At the r2SCAN+rVV10//rev-vdW-DF2 level, the dissociation of adsorbed CH3CH2OH into adsorbed CH3CH2O and H on C6H6-precovered Mo(110) (1.7 C6H6 per nm²) (1.75 nm² cell) (remark: the same calculation in rev-vdW-DF2 missed its lab check on clean surfaces' barriers; any barrier to entering the layer is left out) shows a TS energy vs. gas-phase reactant of -0.75 eV.
According to B3LYP-D4/C-PCM with no outer waters, [Ge(C7H5O3)(OH)3(H2O)] dissolved in water (trigonal bipyramidal, singlet, ligand bound by 1 carboxyl O, protonated at phenolic O; ligand, in any protonation state: salicylate) has a largest harmonic wavenumber of 3800 cm^-1.
According to optB88-vdW//rev-vdW-DF2, the reaction Al(acac)Cl2* → Al(acac)Cl* + Cl* on Al/Cu-terminated θ-CuAl2(101) (acac: acetylacetonate) (remark: this method puts whole depositions too far uphill) has a reaction energy with each species adsorbed separately of -0.43 eV.
According to HISS, lithium on a lattice site in cubic diamond (C) (net spin 3 μB at charge 0 and 2 μB at charge -1) (remark: the spin is unsure; a lower electronic state was found; such values missed their lab check) has a photon energy of vertical emission on electron capture at charge 0, if radiative of 2.93 eV, a vertical absorption energy for exciting an electron from the defect at charge -1 to the conduction band of 3.50 eV, a vertical optical emission energy, defect to valence band, charge -1 before capture of 2.52 eV and a vertical valence-band-to-defect transition energy, initial charge 0 of 3.09 eV.
According to PBEsol on r2SCAN+rVV10 geometries, a shorted capacitor of polar (Pca21) HfO2 (001) between Pt(110) electrodes (8 cation planes thick, fcc Pt strained to fit the film, abrupt single-domain model, polarization counted from cubic fluorite, polarized from bottom to top, with one O moved from the film's outermost layer into the electrode at the bottom interface, one per 79 Å², neutral cell) (remark: the same calculation in r2SCAN+rVV10 missed its lab check; the electrode is strained by up to 6.2%; an electrode reconstructed; the defect may be spread over several sites; includes a change in the film far from the defect) has a net energy of relocating that O atom into the electrode of 3.12 eV.
According to PBEsol on r2SCAN geometries, Mg_Ti substitutional defect in amorphous Ti38B25N37 (mean over sites) (remark: not checked against measurements; a learned potential made the glass; some hops don't start from their lowest state; sites were chosen for an easy hop of the host's atom) has an Eb(solute–V_Ti), neighbouring pair, positive for attraction of 0.19 eV, a vacancy exchange barrier with a neighboring Ti vacancy of 0.31 eV and an excess activation energy of vacancy-mediated hopping over Ti's own (hop barrier difference less vacancy binding) of -1.37 eV.
At the r2SCAN+rVV10//rev-vdW-DF2 level, SiH3Cl* dissociating to SiH3* + Cl* on Co/Si-terminated CoSi(100) at 0.6 iPr-dad/nm² (1.56 nm² cell, iPr-dad: 1,4-diisopropyl-1,4-diazabutadiene) (remark: not checked against measurements; it may split as it lands; the energy of spin polarization is rev-vdW-DF2's; the slab's lower magnetic state isn't used) shows a reaction energy with each species adsorbed separately of -0.31 eV.
At the PBEsol on HSE06 geometries level, beryllium on a lattice site in diamond cubic Si (No. 227) (charge -1, spin 1/2, about Cs symmetry, nucleus: Si with 4 Si at 2.36 to 2.37 Å, 3.91 Å from the atom with the most spin, mean of 2 alike) (remark: probably depends on the cell's size) shows a spin density integrated over the atom's Voronoi cell of 0.021 electrons.